DFT results

We ran r2SCAN + Boltzmann transport with a constant mean free path on B19 MoRh [#51] (r2SCAN-optimized geometry with lattice parameters b < a < c) (remark: not checked against measurements; the lattice has imaginary phonons at 295 K in one or more functionals) and found that its relative resistivity change in a transverse magnetic field (orbital effect, averaged over three axes, B times mean free path of 100 T nm) is 0.88 %, its relative resistivity change in a transverse magnetic field (orbital effect, averaged over three axes, B times mean free path of 1000 T nm) is 21 %, its relative resistivity change from orbital motion in a longitudinal magnetic field, averaged over three axes at Bℓ = 100 T nm is 0.28 % and its relative resistivity change from orbital motion in a longitudinal magnetic field, averaged over three axes at Bℓ = 1000 T nm is 5.3 %.